ordered Zr0.25Hf0.75O2 (P2/m)
functional: DFT-LDA
bulk modulus: 238 GPa